Calculated properties

formula	space group	system	theory	substitution energy [eV]
Al4Cu3PtLa2	C222, #21	Hg on the Al site (Hg_Al) (site 2 of 3), 1 in 12	DFT (PBEsol)	0.49